Within PBE0-D3(BJ), gaseous cyclo[CH(CH3)CH2CH2CH2CH2] is found to have a total dipole moment of 0.10 D, a HOMO energy (E_HOMO) of -8.66 eV, a computed HOMO-LUMO gap of 8.52 eV, a ZPE of 443.2 kJ/mol and a standard molar entropy at 298 K of 331 J/(mol K).
gaseous [GaH2(vinyl)]2 was studied in PBE0-D3(BJ), where its dipole moment μ equals 0.01 D, its E(HOMO) equals -7.81 eV, its computed HOMO–LUMO gap equals 6.57 eV, its zero-point vibrational energy equals 298.4 kJ/mol, its standard molar entropy at 298 K equals 415 J/(mol K) and its calculated harmonic wavenumber of the strongest IR absorption band equals 1324 1/cm.
gaseous Fe(O2CH) (name: (formato)iron) was studied in ωB97M-V without VV10//ωB97X-D3(BJ) (remark: a ground state's spin is unsure), where its permanent dipole moment equals 0.31 D.
an isolated neutral Si–Cl atom pair (lowest electronic state found, positive if the Cl end is positive) was studied in scalar-relativistic r2SCAN, where its dipole moment μ at an interatomic distance of 0.125 Å equals -1.15 D, its dipole moment μ at an interatomic distance of 0.15 Å equals -1.65 D, its dipole moment μ at an interatomic distance of 0.2 Å equals -1.02 D, its dipole moment μ at an interatomic distance of 0.25 Å equals 1.56 D, its dipole moment μ at an interatomic distance of 0.3 Å equals 0.90 D and its dipole moment μ at an interatomic distance of 0.35 Å equals 0.69 D.
gaseous YCp3 was studied in PBE0-D3(BJ), where its dipole moment μ equals 0.00 D, its E(HOMO) equals -5.59 eV, its computed HOMO–LUMO gap equals 4.24 eV, its zero-point vibrational energy equals 661.1 kJ/mol, its standard molar entropy at 298 K equals 484 J/(mol K) and its calculated harmonic wavenumber of the strongest IR absorption band equals 793 1/cm.
Within PBE0-D3(BJ), gaseous Be(NEt2)2 is found to have a dipole moment μ of 0.17 D, an E(HOMO) of -5.96 eV, a computed HOMO–LUMO gap of 5.76 eV, a zero-point vibrational energy of 734.0 kJ/mol, a standard molar entropy at 298 K of 510 J/(mol K) and a calculated harmonic wavenumber of the strongest IR absorption band of 2961 1/cm.
an isolated neutral Ca–Ni atom pair (lowest electronic state found, positive if the Ni end is positive) was studied in scalar-relativistic r2SCAN, where its dipole moment μ at an interatomic distance of 0.5 Å equals -5.06 D, its dipole moment μ at an interatomic distance of 0.6 Å equals 2.84 D, its dipole moment μ at an interatomic distance of 0.7 Å equals -0.99 D, its dipole moment μ at an interatomic distance of 0.8 Å equals -2.51 D, its dipole moment μ at an interatomic distance of 0.9 Å equals -3.46 D and its dipole moment μ at an interatomic distance of 1 Å equals -4.12 D.
gaseous Zr(OMe)4 (name: tetramethoxozirconium) was studied in ωB97M-V without VV10//ωB97X-D3(BJ), where its permanent dipole moment equals 0.01 D.
Within PBE0-D3(BJ), gaseous SeMe(SH) is found to have a dipole moment μ of 1.70 D, an E(HOMO) of -6.67 eV, a computed HOMO–LUMO gap of 5.54 eV, a zero-point vibrational energy of 123.3 kJ/mol, a standard molar entropy at 298 K of 316 J/(mol K) and a calculated harmonic wavenumber of the strongest IR absorption band of 312 1/cm.
Within PBE0-D3(BJ), gaseous GeMe3(dmp) (dmp: 3-dimethylaminopropyl) is found to have a dipole moment μ of 0.61 D, an E(HOMO) of -6.20 eV, a computed HOMO–LUMO gap of 5.94 eV, a zero-point vibrational energy of 729.3 kJ/mol, a standard molar entropy at 298 K of 521 J/(mol K) and a calculated harmonic wavenumber of the strongest IR absorption band of 2935 1/cm.
gaseous Ba(OH) (name: hydroxobarium) was studied in ωB97M-V without VV10//ωB97X-D3(BJ), where its permanent dipole moment equals 0.79 D.
Within scalar-relativistic r2SCAN, an isolated neutral Rb–Cs atom pair (lowest electronic state found, positive if the Cs end is positive) is found to have a dipole moment μ at an interatomic distance of 1.4 Å of -0.11 D, a dipole moment μ at an interatomic distance of 1.5 Å of -0.95 D, a dipole moment μ at an interatomic distance of 1.6 Å of -1.15 D, a dipole moment μ at an interatomic distance of 1.8 Å of -0.19 D, a dipole moment μ at an interatomic distance of 2 Å of 0.37 D and a dipole moment μ at an interatomic distance of 2.2 Å of 0.74 D.
Within ωB97M-V without VV10//ωB97X-D3(BJ), gaseous ZrFCl (name: chlorofluorozirconium) is found to have a permanent dipole moment of 2.14 D.
Within PBE0-D3(BJ), gaseous V(iPr)4 is found to have a dipole moment μ of 0.00 D, an E(HOMO) of -5.95 eV, a computed HOMO–LUMO gap of 4.38 eV, a zero-point vibrational energy of 962.5 kJ/mol, a standard molar entropy at 298 K of 631 J/(mol K) and a calculated harmonic wavenumber of the strongest IR absorption band of 3007 1/cm.
Within ωB97M-V without VV10//ωB97X-D3(BJ), gaseous ZrCp (name: (cyclopentadienyl)zirconium) (remark: a ground state's spin is unsure) is found to have a permanent dipole moment of 1.58 D.
gaseous Ti(C5H12N3)2(C5H5)Cl (C5H12N3 has SMILES CN(C)C(=[N-])N(C)C) (from the crystal with space group P21/c, 4 formula units per primitive cell) was studied in rev-vdW-DF2, where its permanent dipole moment equals 6.33 D, its d_avg(Ti–Cl) equals 2.336 Å, its d_avg(Ti–N) equals 1.848 Å and its d_avg(Ti–C) equals 2.412 Å.
Within PBE0-D3(BJ), gaseous Sn(NEt2)2 is found to have a dipole moment μ of 0.52 D, an E(HOMO) of -5.64 eV, a computed HOMO–LUMO gap of 4.21 eV, a zero-point vibrational energy of 727.8 kJ/mol, a standard molar entropy at 298 K of 529 J/(mol K) and a calculated harmonic wavenumber of the strongest IR absorption band of 3122 1/cm.
an isolated neutral Ni–Ta atom pair (lowest electronic state found, positive if the Ta end is positive) was studied in scalar-relativistic r2SCAN, where its dipole moment μ at an interatomic distance of 0.35 Å equals -0.09 D, its dipole moment μ at an interatomic distance of 0.4 Å equals 0.52 D, its dipole moment μ at an interatomic distance of 0.45 Å equals 0.65 D, its dipole moment μ at an interatomic distance of 0.5 Å equals 0.60 D, its dipole moment μ at an interatomic distance of 0.6 Å equals 4.43 D and its dipole moment μ at an interatomic distance of 0.7 Å equals 3.48 D.
Within scalar-relativistic r2SCAN, an isolated pair of neutral Y and Ir atoms (lowest electronic state found, positive if the Ir end is positive) is found to have a dipole moment μ at an interatomic distance of 0.35 Å of -1.75 D, a dipole moment μ at an interatomic distance of 0.4 Å of -3.26 D, a dipole moment μ at an interatomic distance of 0.45 Å of -3.05 D, a dipole moment μ at an interatomic distance of 0.5 Å of -1.20 D, a dipole moment μ at an interatomic distance of 0.6 Å of -3.16 D and a dipole moment μ at an interatomic distance of 0.7 Å of -4.93 D.
Within scalar-relativistic r2SCAN, an isolated pair of neutral Br and Rb atoms (lowest electronic state found, positive if the Rb end is positive) is found to have a dipole moment μ at an interatomic distance of 0.3 Å of -0.23 D, a dipole moment μ at an interatomic distance of 0.35 Å of -1.62 D, a dipole moment μ at an interatomic distance of 0.4 Å of 0.64 D, a dipole moment μ at an interatomic distance of 0.45 Å of 0.81 D, a dipole moment μ at an interatomic distance of 0.5 Å of 0.69 D and a dipole moment μ at an interatomic distance of 0.6 Å of 1.07 D.
gaseous TiCl2(NH3) (name: amminedichlorotitanium) was studied in ωB97M-V without VV10//ωB97X-D3(BJ), where its permanent dipole moment equals 5.64 D.
Within ωB97M-V without VV10//ωB97X-D3(BJ), gaseous MoO2S (name: dioxosulfidomolybdenum) is found to have a permanent dipole moment of 4.12 D.
gaseous Hf(CH3CH2NCH3)4 was studied in ωB97X-D3(BJ), where its total dipole moment equals 0.20 D.
gaseous MeCHO (name: acetaldehyde) was studied in ωB97M-V without VV10//ωB97X-D3(BJ), where its permanent dipole moment equals 2.86 D and its isotropic static electronic polarizability equals 4.51 Å^3.
gaseous HC3N (name: cyanoacetylene) was studied in ωB97M-V without VV10//ωB97X-D3(BJ), where its permanent dipole moment equals 3.87 D and its isotropic static electronic polarizability equals 5.96 Å^3.
Within ωB97M-V without VV10//ωB97X-D3(BJ), gaseous WF3Cl3 (name: trichlorotrifluorotungsten) is found to have a permanent dipole moment of 0.79 D.
Within scalar-relativistic r2SCAN, an isolated neutral Be–Ca atom pair (lowest electronic state found, positive if the Ca end is positive) is found to have a dipole moment μ at an interatomic distance of 0.7 Å of 3.66 D, a dipole moment μ at an interatomic distance of 0.8 Å of 4.15 D, a dipole moment μ at an interatomic distance of 0.9 Å of 4.63 D, a dipole moment μ at an interatomic distance of 1 Å of 5.03 D, a dipole moment μ at an interatomic distance of 1.1 Å of 5.26 D and a dipole moment μ at an interatomic distance of 1.2 Å of 5.30 D.
gaseous GaBr was studied in PBE0-D3(BJ), where its dipole moment μ equals 2.59 D, its E(HOMO) equals -7.37 eV, its computed HOMO–LUMO gap equals 5.61 eV, its zero-point vibrational energy equals 1.6 kJ/mol, its standard molar entropy at 298 K equals 252 J/(mol K) and its calculated harmonic wavenumber of the strongest IR absorption band equals 260 1/cm.
Within scalar-relativistic r2SCAN, an isolated neutral Kr–Nb atom pair (lowest electronic state found, positive if the Nb end is positive) is found to have a dipole moment μ at an interatomic distance of 0.3 Å of -1.79 D, a dipole moment μ at an interatomic distance of 0.35 Å of -0.85 D, a dipole moment μ at an interatomic distance of 0.4 Å of -0.92 D, a dipole moment μ at an interatomic distance of 0.45 Å of 0.35 D, a dipole moment μ at an interatomic distance of 0.5 Å of -0.99 D and a dipole moment μ at an interatomic distance of 0.6 Å of -1.27 D.
gaseous GaH2(hmds) (hmds: bis(trimethylsilyl)amido) was studied in PBE0-D3(BJ), where its dipole moment μ equals 0.25 D, its E(HOMO) equals -7.06 eV, its computed HOMO–LUMO gap equals 5.97 eV, its zero-point vibrational energy equals 637.8 kJ/mol, its standard molar entropy at 298 K equals 571 J/(mol K) and its calculated harmonic wavenumber of the strongest IR absorption band equals 957 1/cm.
Within scalar-relativistic r2SCAN, an isolated neutral Mn–As atom pair (lowest electronic state found, positive if the As end is positive) is found to have a dipole moment μ at an interatomic distance of 2 Å of -3.38 D and a dipole moment μ at an interatomic distance of 2.2 Å of -3.81 D.
gaseous BCl2I (name: dichloroiodoborane) was studied in ωB97M-V without VV10//ωB97X-D3(BJ), where its permanent dipole moment equals 0.06 D.